{"compound": "clean monoclinic ZrO₂(1̄11) slab", "system": "surface Zr atom (bonded to 6 O, and to N of the adsorbate; 0.8 Å below the adsorbate-free surface's top heavy atom; one of 2 alike) beside intact adsorbed Ta(NMe2)5, adsorbate coverage of 0.75 per nm²", "method": "r2SCAN on r2SCAN+rVV10 geometries", "remark": "partly dissociated, with a bond stretched by over 18%", "Bader charge of Zr (ground state) [e]": 2.65, "Bader charge of Zr (with the core hole, counting its charge) [e]": 2.67, "range of the initial-state Zr 3d5/2 shifts over the like atoms (highest less lowest) [eV]": 0.06}
{"compound": "baddeleyite-type hafnium(IV) oxide", "system": "Sc-In pair (Sc_{Hf}–In_{Hf}), charge -1, spin 1/2, about C1 symmetry, nucleus: O with 2 Hf at 2.02 to 2.09 Å and 1 In at 2.10 Å, 2.67 Å from the atom with the most spin", "method": "r2SCAN on HSE06 geometries", "remark": "a lower, rearranged state exists; in a test radical the isotropic part was over 25% off the all-electron value", "isotropic ¹⁷O hyperfine coupling a [MHz]": -7.30, "axial ¹⁷O hyperfine coupling b (A∥ = a + 2b) [MHz]": -5.69}
{"compound": "the aqueous cleavage of the Si-O bond of SiH2(SiH3)-OH (a cluster model of silicon) by water", "system": "3 further explicit waters, in pure water, associative path", "method": "r2SCAN-D4/SMD//B3LYP-D4", "remark": "this method missed its lab check", "Gibbs energy barrier at 25 °C (largest rise from the reactants or any minimum reached first) [kJ/mol]": 81.9, "log10 of the Eyring rate per bond in s⁻¹ (25 °C, in pure water)": -1.6}
{"compound": "amorphous InGaZnO4 with 6.9 OH per nm²", "system": "band of the O-H stretch of OH bonded to Ga (one mode per cell) at the reacting site after the step O-SiH2(NEt2)* + H2O → O-SiH2(OH)* + HNEt2 (earlier: SiH2(NEt2)2 binds at O-H and loses NEt2 as HNEt2), 1.2 nm² cell", "method": "rev-vdW-DF2", "remark": "such values missed their lab check in r2SCAN+rVV10; one small patch, and a learned potential made the glass; the product may have lower forms", "harmonic wavenumber [cm-1]": 3670}
{"compound": "H₂O* on hfac-precovered Ir(211) (1.6 hfac/nm²)", "system": "1.82 nm² cell, hfac: hexafluoroacetylacetonate", "method": "RPBE//rev-vdW-DF2", "remark": "the same calculation in rev-vdW-DF2 missed its lab check on clean surfaces; the clean surface's cell may differ in width", "change in adsorption energy from the clean surface (positive if weaker) [eV]": -0.04}
{"compound": "beta-gallium sesquioxide", "space_group": "C2/m", "system": "Cl-Ca pair (Cl_{O}–Ca_{Ga}), charge +1, spin 1/2, on the O site with 3 Ga at a mean 1.91 Å and the Ga site with 6 O at a mean 2.00 Å, about C1 symmetry, nucleus: Cl with 2 Ga at 2.24 to 2.41 Å and 1 Ca at 2.55 Å, part of the defect, 3.39 Å from the atom with the most spin", "method": "DFT-HSE06", "remark": "the isotropic part lacks core polarization; in a test radical the isotropic part was over 25% off the all-electron value", "principal ³⁵Cl hyperfine value (smallest in size) [MHz]": 0.05, "principal ³⁵Cl hyperfine value (middle in size) [MHz]": -0.57, "principal ³⁵Cl hyperfine value (largest in size) [MHz]": -0.61}
{"compound": "F-43m SiGe host with vanadium incorporated at 1.56% of the silicon lattice positions (3.7×10²⁰ cm⁻³)", "system": "ordered alloy, periodic dopants in charge state q = 0, undoped lattice parameters from r2SCAN, w/o SOC", "method": "DFT-r2SCAN", "remark": "not checked against measurements", "mean energy of the minority-spin V d level in the conduction band (above the valence band edge) [eV]": 1.94, "bottom of the minority-spin V d level in the conduction band (above the valence band edge) [eV]": 1.60, "top of the minority-spin V d level in the conduction band (above the valence band edge) [eV]": 2.27, "filling of the minority-spin V d level in the conduction band [%]": 0.0, "share on V of the minority-spin V d level in the conduction band [%]": 32}
{"compound": "the aqueous conversion of [Fe(C6H19N4)(OH)(H2O)2]³⁺ (distorted octahedral, sextet, ligand bound by 3 amine N, protonated at amine N) to [Fe(C6H19N4)(OH)(H2O)2]³⁺ (octahedral, doublet, ligand bound by 3 amine N, protonated at amine N)", "system": "ligand, in any protonation state: triethylenetetramine", "method": "LC-ωPBE-D3(BJ)/SMD//B3LYP-D4 with no outer waters", "remark": "not checked against measurements", "standard Gibbs energy change at 25 °C [kJ/mol]": 22.9}
{"compound": "the reaction SiF3N(CH3)2* → SiF2N(CH3)2* + F* on Co/Si-terminated CoSi2(110)", "method": "optB88-vdW//rev-vdW-DF2", "remark": "not checked against measurements", "reaction energy (each species adsorbed separately) [eV]": -0.48}
{"compound": "hydrolysis of the Si–Ge bond in the SiGe cluster model SiH₂(GeH₃)-GeH₃ by H2O in aqueous solution", "system": "with 1 more explicit water, in pure H2O, direct path bypassing any adduct", "method": "ωB97M-V/SMD//B3LYP-D4", "remark": "this method missed its lab check; the change with temperature is unreliable; ωB97M-V's barriers for Ge and SiGe are far above those from measured etch rates", "Gibbs energy barrier at 80 °C (largest rise from the reactants or any minimum reached first) [kJ/mol]": 149.8, "log10 of the Eyring rate per bond in s⁻¹ (80 °C, in pure water)": -9.3, "Gibbs energy barrier at 160 °C (largest rise from the reactants or any minimum reached first) [kJ/mol]": 160.6, "log10 of the Eyring rate per bond in s⁻¹ (160 °C, in pure water)": -6.4}
{"compound": "the aqueous half-reaction [WOF3(H2O)2] + H⁺ + e⁻ ⇌ [WF3(OH)(H2O)2]", "method": "r2SCAN-D4/SMD//B3LYP-D4 with 12 explicit outer waters", "remark": "the method's mean absolute error on like measurements is 0.30 V", "standard reduction potential vs SHE [V]": -1.01}
{"compound": "bixbyite In2O3", "space_group": "Ia-3", "system": "Mg on In's site next to Mg on In's site, charge -1, spin 1/2, on the In site with 6 O at a mean 2.18 Å and the In site with 6 O at a mean 2.19 Å, about C1 symmetry, nucleus: O with 2 Mg at 2.10 to 2.26 Å and 1 In at 2.27 Å, with the most spin", "method": "DFT-HSE06", "remark": "this charge is never the stable one", "principal ¹⁷O hyperfine value (smallest in size) [MHz]": 73.5, "principal ¹⁷O hyperfine value (middle in size) [MHz]": 76.6, "principal ¹⁷O hyperfine value (largest in size) [MHz]": -286, "core-polarization part of the isotropic ¹⁷O hyperfine coupling [MHz]": 103}
{"compound": "Si diffusion along the Σ3 (112)[1-10] symmetric tilt grain boundary in fcc Rh", "method": "RPBE", "remark": "the same calculation in r2SCAN missed its lab check", "energy of the substitutional Si above the most stable state of Si there [eV]": 0.00, "energy of the pair of substitutional Si and a vacancy on Rh sites above the most stable state of Si there [eV]": 1.17, "energy of the Si interstitial or interstitialcy above the most stable state of Si there [eV]": 0.28}
{"compound": "theta-aluminum(III) oxide", "system": "Mg at the Al position, charge 0, spin 1/2, on the Al site with 6 O at a mean 1.93 Å, about C1 symmetry, nucleus: Al with 4 O at 1.73 to 1.83 Å, 1.83 Å from the atom with the most spin", "method": "PBEsol on HSE06 geometries", "remark": "HSE06, which gave the structure, may spread the hole too far", "quadrupole coupling eQVzz/h of ²⁷Al [MHz]": 8.05, "net spin on the atom (in its Voronoi cell) [electrons]": -0.002}
{"compound": "Sn(NMe2)4 adsorbed on bare bixbyite Y2O3(111)", "system": "molecularly adsorbed at 0.52 per nm²", "method": "HSE06-D3//r2SCAN+rVV10", "remark": "not checked against measurements", "adsorption energy (negative if bound) [eV]": -3.07}
{"compound": "SiO₂/Si(001) interface", "system": "Si atom (bonded to 4 Si at 2.34 to 2.36 Å; 3.0 Å from the defect's centre; 6.5 Å into the Si from the interface) at interstitial H (charge +1; 7.0 Å into the Si from the interface) in a stack", "method": "DFT-HSE06", "remark": "one small model of the interface", "intrinsic-atomic-orbital (IAO) charge of Si (ground state) [e]": -0.01}